{"compound": "defect chalcopyrite ZnGa2S4", "space_group": "I-4", "system": "temperature: 300, carriers: holes, doping: 19", "method": "AMSET in r²SCAN with spin-orbit coupling", "S (AMSET, p = 10¹⁹ cm⁻³, T = 300 K) [μV K⁻¹]": 425}
{"compound": "Sc2TcAl", "space_group": "Fm-3m", "method": "r2SCAN meta-GGA", "bulk resistivity at room temperature [micro-ohm cm]": 15}
{"compound": "NbO2F", "space_group": "Cc", "method": "r²SCAN, of the electrons alone", "birefringence Δn": 0.403, "real part of the refractive index": 2.142}
{"compound": "PtSiS", "space_group": "P21/c", "method": "r2SCAN meta-GGA", "largest principal value of the r2SCAN BTE lattice thermal conductivity tensor at 300 K [W/(m K)]": 33.10, "MFP below which phonons contribute 50% of κ_lat at 300 K (r²SCAN, BTE) [nm]": 221.3, "directionally averaged lattice thermal conductivity κ_l at 300 K for a monoisotopic composition (Peierls–Boltzmann equation, r2SCAN) [W/(m K)]": 28.69, "four-phonon scattering fraction for heat-carrying modes at 300 K from the Boltzmann transport equation with r2SCAN [%]": 3}
{"compound": "NaZn4As3", "space_group": "R-3m", "method": "r2SCAN meta-GGA", "E_f [eV atom⁻¹]": -0.4}
{"compound": "NaAsP2Se3S3", "space_group": "R3", "method": "r2SCAN meta-GGA", "mass density [g/cm³]": 3.27, "formation energy ΔE_cp relative to the most competing phases [meV atom⁻¹]": 8, "atomization energy per atom [eV atom⁻¹]": 3.12}
{"compound": "Zr2N2ICl", "space_group": "R3m", "method": "r²SCAN+rVV10", "conduction-band density of states effective mass [mₑ]": 2.87, "m*_e along the lightest axis [mₑ]": 0.56, "energy of the next band above the CBM at the same k-point, relative to the CBM [eV]": 1.22, "hole density-of-states effective mass [mₑ]": 2.17, "smallest principal effective mass of holes [mₑ]": 0.46, "energy separation to the next band at the valence band maximum [eV]": 0.00}
{"compound": "Ac2Os2I", "space_group": "P-6m2", "method": "r²SCAN+rVV10", "E_f [eV atom⁻¹]": -0.6}